MoS2, sheet, two layers, parallel, S over a hollow by HSE → computed smallest direct gap 2.319 eV
ZrS2, 2D sheet, bilayer, 0° twist, S atop S by HSE → computed smallest direct gap 2.526 eV
BiSbSTe2, 2D sheet, two monolayers in the same orientation, tellurium above antimony by r2SCAN+D4 → computed smallest direct gap 0.837 eV
ZrSSe, 2D sheet, bilayer, 180° twist, S on top of Se by HSE06@PBE → computed smallest direct gap 2.198 eV
ZrSeTe, 2D sheet, bilayer, parallel stacking, Te above a hollow site by GGA-PBE (remark: doubtful: the smearing may have much effect on the result) → computed smallest direct gap 0.520 eV
SnSe2, 2D sheet, 2L, θ = 0°, Se aligned over a deeper Se atom by DFT-LDA → computed smallest direct gap 0.788 eV
WSTe, 2D sheet, bilayer, 180° twist, S on top of Te by PBE+D3(BJ) (remark: doubtful: the gap is so narrow that the bands may be crossed or inverted) → computed smallest direct gap 0.452 eV
GaSe, sheet by r2SCAN+D3(BJ) → computed smallest direct gap 2.651 eV
ordered In0.5Ga0.5S, 2D sheet, bilayer, 180° twist, S on top of In by r2SCAN+D3(BJ) → computed smallest direct gap 1.852 eV
Bi2SeTe2, 2D sheet, bilayer, 180° twist, Te on top of Se by PBE+D3(BJ) → computed smallest direct gap 0.628 eV
PbHgTe2, sheet by HSE → computed smallest direct gap 1.171 eV
ordered In0.5Ga0.5Te, 2D sheet by DFT-LDA → computed smallest direct gap 1.394 eV
AsSbSe2Te, sheet, two layers, turned 180°, Se over Te by DFT-LDA (remark: doubtful) → computed smallest direct gap 0.491 eV
Ga2SeS, sheet, two layers, parallel, S over Ga by HSE06@PBE → computed smallest direct gap 2.558 eV
WTe2, sheet, two layers, parallel, Te over W by SCAN → computed smallest direct gap 1.124 eV
Sb2Se2Te, sheet, two layers, turned 180°, Se over Se by DFT-LDA → computed smallest direct gap 0.377 eV
CdCl2, 2D sheet, bilayer, 180° twist, Cl on top of Cl by rev-vdW-DF2 → computed smallest direct gap 3.614 eV
SiSSe, 2D sheet, bilayer, 180° twist, Se on top of Se by HSE06@PBE → computed smallest direct gap 1.966 eV
InSe, 2D sheet, bilayer, 180° twist, Se on top of In by PBE+D3(BJ) → computed smallest direct gap 1.128 eV
PbBr2, 2D sheet by HSE06@PBE → computed smallest direct gap 4.030 eV
InGaSeTe, 2D sheet, two monolayers in the same orientation, tellurium above indium by HSEsol → computed smallest direct gap 1.685 eV
ordered AlSe0.5S0.5, 2D sheet, two monolayers in the same orientation, selenium above aluminum by HSE → computed smallest direct gap 3.366 eV
BiSbSe2Te, sheet, two layers, turned 180°, Se over Sb by PBE0@PBE → computed smallest direct gap 1.540 eV
Sb2SeTe2, sheet, two layers, parallel, Se over Te by HSE06@PBE → computed smallest direct gap 0.741 eV
ordered GaTe0.5Se0.5, 2D sheet, bilayer, 180° twist, Se on top of Ga by PBE+D3 → computed smallest direct gap 1.040 eV
SnBiSbTe4, 2D sheet, double layer, interlayer rotation 180°, Te over a subsurface Te site by HSEsol → computed smallest direct gap 0.703 eV
ordered AlTe0.5Se0.5, 2D sheet, two monolayers in the same orientation, selenium above tellurium by HSE06@PBE → computed smallest direct gap 2.467 eV
ordered In0.5Ga0.5Se, 2D sheet, two monolayers in the same orientation, selenium above indium by HSE → computed smallest direct gap 1.851 eV
ordered InTe0.5Se0.5, 2D sheet by optB88-vdW → computed smallest direct gap 1.174 eV
SnS2, 2D sheet by HSE06@PBE → computed smallest direct gap 2.660 eV
InTe, 2D sheet by HSE → computed smallest direct gap 2.389 eV
PtSSe, 2D sheet, two monolayers in the same orientation, sulfur above selenium by HSE → computed smallest direct gap 1.609 eV